2H-vanadium ditelluride by LDA (remark: doubtful: it includes the strain energy of another functional's geometry) → formation energy per atom -0.29 eV/atom
SnSi$_2$ (1 1 0) surface (Imma, #74), H-terminated 7.7 Å slab by rev-vdW-DF2 → ionization potential (IP) 4.92 eV